Li$_3$NbO$_4$ (lithium orthoniobate) (space group I$\bar{4}$2m, No. 121) | AM05 | formation energy -2.50 eV per atom
LaAsO$_3$ (space group R3m, No. 160) | r2SCAN | formation energy -2.53 eV per atom
ordered Ba$_{0.5}$Ca$_{0.5}$CdAg (space group P$\bar{3}$m1, No. 164) | WC (remark: doubtful: it includes the strain energy of another functional's geometry) | formation energy -0.31 eV per atom
LiPdH (space group P4/mmm, No. 123) | r2SCAN | formation energy -0.40 eV per atom
Mg$_4$P$_6$As$_{12}$S (space group I$\bar{4}$3m, No. 217) | MACE-MPA-0 (machine-learned potential) | formation energy 0.08 eV per atom
Rb$_2$Na$_2$TiTe$_4$ (space group C222, No. 21) | r2SCAN | formation energy -1.10 eV per atom
In3Ga2P2Sb3 (space group C2) | WC (remark: doubtful: it includes the strain energy of another functional's geometry) | formation energy -0.14 eV per atom
Cu$_3$Co$_4$Ge$_2$ (space group P$\bar{3}$m1, No. 164) | PET-OMat-S (machine-learned potential) | formation energy 0.00 eV per atom
CsPbGaCl6 (space group P312) | LDA | formation energy -1.49 eV per atom
PdCu$_2$In (space group P4/mmm, No. 123) | r2SCAN | formation energy -0.21 eV per atom
ordered Cd$_2$As$_{0.5}$P$_{0.5}$At (space group I$\bar{4}$, No. 82) | r2SCAN-L | formation energy -0.40 eV per atom
ScInS$_3$ (space group R3c, No. 161) | LDA | formation energy -1.33 eV per atom